Computed values

SrMgAl4 (P6/mmm, hexagonal) by r²SCAN -> bare conduction-electron plasma energy E_p 6.44 eV, lowest unscreened intraband plasma energy over electric-field directions 4.48 eV, lowest plasmon frequency 12.58 eV, Q_LSP (−ε′/ε″) at 633 nm 0.34, solar energy absorption of an opaque layer 32 %, visible light transmission (VLT) through a 10 nm film 19 %
Rh3PdIn4 (R-3m, rhombohedral) by r²SCAN -> bare conduction-electron plasma energy E_p 4.98 eV, lowest unscreened intraband plasma energy over electric-field directions 4.68 eV, lowest plasmon frequency 12.17 eV, Q_LSP (−ε′/ε″) at 633 nm 0.18, solar energy absorption of an opaque layer 43 %, visible light transmission (VLT) through a 10 nm film 40 %
LaInAs (P4/nmm, tetragonal) by r2SCAN+rVV10 -> bare conduction-electron plasma energy E_p 4.68 eV, lowest unscreened intraband plasma energy over electric-field directions 2.23 eV, lowest plasmon frequency 12.73 eV, solar energy absorption of an opaque layer 49 %, visible light transmission (VLT) through a 10 nm film 44 %, spectral width of the hyperbolic regime 0.51 eV
Pd8Cu2Ga (C2/m, monoclinic) by r²SCAN -> bare conduction-electron plasma energy E_p 4.09 eV, lowest unscreened intraband plasma energy over electric-field directions 3.56 eV, Q_LSP (−ε′/ε″) at 633 nm 0.54, solar energy absorption of an opaque layer 32 %, visible light transmission (VLT) through a 10 nm film 24 %, spectral width of the hyperbolic regime 0.00 eV
Y4C (P-3m1, trigonal) by r²SCAN -> bare conduction-electron plasma energy E_p 1.95 eV, lowest unscreened intraband plasma energy over electric-field directions 0.60 eV, lowest plasmon frequency 11.43 eV, solar energy absorption of an opaque layer 55 %, visible light transmission (VLT) through a 10 nm film 32 %, spectral width of the hyperbolic regime 0.00 eV
Mg2RhAu3 (Pm, monoclinic) by r²SCAN -> bare conduction-electron plasma energy E_p 5.11 eV, lowest unscreened intraband plasma energy over electric-field directions 4.94 eV, Q_LSP (−ε′/ε″) at 633 nm 0.31, solar energy absorption of an opaque layer 35 %, visible light transmission (VLT) through a 10 nm film 24 %, spectral width of the hyperbolic regime 0.00 eV
Sr2Ir4Ge3Sb (P-4m2, tetragonal) by r²SCAN -> bare conduction-electron plasma energy E_p 3.56 eV, lowest unscreened intraband plasma energy over electric-field directions 2.02 eV, lowest plasmon frequency 14.96 eV, Q_LSP (−ε′/ε″) at 633 nm 0.37, solar energy absorption of an opaque layer 43 %, visible light transmission (VLT) through a 10 nm film 33 %
CaIrInSn (C2/m, monoclinic) by r²SCAN -> bare conduction-electron plasma energy E_p 4.47 eV, lowest unscreened intraband plasma energy over electric-field directions 3.37 eV, lowest plasmon frequency 13.29 eV, solar energy absorption of an opaque layer 45 %, visible light transmission (VLT) through a 10 nm film 32 %, spectral width of the hyperbolic regime 0.00 eV